{"formula": "SnCaCl4", "sg": "C2/m", "xc": "r²SCAN+rVV10", "lowest optical-branch frequency at the BZ center (negative for an imaginary mode) [1/cm]": 27.99}
{"formula": "HgCu2GeSe3Te", "sg": "Cm", "xc": "PET-MAD-S 1.6 (machine-learned potential)", "lowest optical-branch frequency at the BZ center (negative for an imaginary mode) [1/cm]": 36.56}
{"formula": "Ni2ZrBaSb2", "sg": "R3m", "xc": "SevenNet-0 (machine-learned potential)", "lowest optical-branch frequency at the BZ center (negative for an imaginary mode) [1/cm]": 55.52}
{"formula": "B3AlN3As", "sg": "Pmm2", "xc": "PBEsol", "lowest optical-branch frequency at the BZ center (negative for an imaginary mode) [1/cm]": 102.8}
{"formula": "Pd2Co2GeSi", "sg": "P4mm", "xc": "PBEsol", "lowest optical-branch frequency at the BZ center (negative for an imaginary mode) [1/cm]": -27.45}
{"formula": "Nb2MoIr", "sg": "Fm-3m", "xc": "PET-OMat-S (machine-learned potential)", "lowest optical-branch frequency at the BZ center (negative for an imaginary mode) [1/cm]": 132.3}
{"formula": "C15H10O2", "sg": "P-1", "case": "at p = 0.5 GPa", "xc": "r²SCAN+D3(BJ)", "lowest optical-branch frequency at the BZ center (negative for an imaginary mode) [1/cm]": 38.33}
{"formula": "AlCr5Si4", "sg": "P4/mmm", "xc": "PET-OMat-S (machine-learned potential)", "lowest optical-branch frequency at the BZ center (negative for an imaginary mode) [1/cm]": 63.46}
{"formula": "CoTaS5", "sg": "Cmcm", "xc": "rVV10", "lowest optical-branch frequency at the BZ center (negative for an imaginary mode) [1/cm]": 32.11}
{"formula": "ZnRu2CrN", "sg": "P4/mmm", "xc": "PBEsol", "lowest optical-branch frequency at the BZ center (negative for an imaginary mode) [1/cm]": -102.7}
{"formula": "BiLa6SbO6", "sg": "Cm", "xc": "MACE-MPA-0 (machine-learned potential)", "lowest optical-branch frequency at the BZ center (negative for an imaginary mode) [1/cm]": 48.01}
{"formula": "HfGeSi2O8", "sg": "I-4m2", "xc": "SevenNet-l3i5+D3(BJ) (machine-learned potential)", "lowest optical-branch frequency at the BZ center (negative for an imaginary mode) [1/cm]": -109.5}
{"formula": "Mn2GeI6", "sg": "P-31m", "xc": "r²SCAN+rVV10", "lowest optical-branch frequency at the BZ center (negative for an imaginary mode) [1/cm]": 52.01}
{"formula": "Pb4MgS2Se3", "sg": "R-3m", "xc": "PBEsol", "lowest optical-branch frequency at the BZ center (negative for an imaginary mode) [1/cm]": 34.82}
{"formula": "Ta5Cr4Co", "sg": "P4/mmm", "xc": "PET-OMat-S (machine-learned potential)", "lowest optical-branch frequency at the BZ center (negative for an imaginary mode) [1/cm]": 42.16}
{"formula": "Hf3Ta5", "sg": "P4/mmm", "xc": "PET-OMAD-S (machine-learned potential)", "lowest optical-branch frequency at the BZ center (negative for an imaginary mode) [1/cm]": 36.83}
{"formula": "NaLi2Rh3Se6", "sg": "R-3", "xc": "PBEsol", "lowest optical-branch frequency at the BZ center (negative for an imaginary mode) [1/cm]": 94.18}
{"formula": "Au2AsPSe8", "sg": "P-4", "xc": "MACE-MPA-0 (machine-learned potential)", "remark": "doubtful: it relaxed to a cell whose proportions differ from the given one's by over 8%", "lowest optical-branch frequency at the BZ center (negative for an imaginary mode) [1/cm]": -33.19}
{"formula": "LaLuAsBi", "sg": "R3m", "xc": "MACE-MPA-0 (machine-learned potential)", "lowest optical-branch frequency at the BZ center (negative for an imaginary mode) [1/cm]": 91.33}
{"formula": "In4Pd4Co4Zr3Hf", "sg": "P-43m", "xc": "MACE-MPA-0 (machine-learned potential)", "lowest optical-branch frequency at the BZ center (negative for an imaginary mode) [1/cm]": 55.71}
{"formula": "AuCu3-type Pd3Y", "xc": "rev-vdW-DF2", "lowest optical-branch frequency at the BZ center (negative for an imaginary mode) [1/cm]": 124.8}
{"formula": "Ge10SSeTe8", "sg": "C2/m", "xc": "PET-OMat-S (machine-learned potential)", "lowest optical-branch frequency at the BZ center (negative for an imaginary mode) [1/cm]": -129.5}
{"formula": "Ta8Si", "sg": "I4/mmm", "xc": "MACE-MPA-0 (machine-learned potential)", "lowest optical-branch frequency at the BZ center (negative for an imaginary mode) [1/cm]": 54.19}
{"formula": "CdAl2B6", "sg": "P6/mmm", "xc": "PBEsol", "lowest optical-branch frequency at the BZ center (negative for an imaginary mode) [1/cm]": 169.6}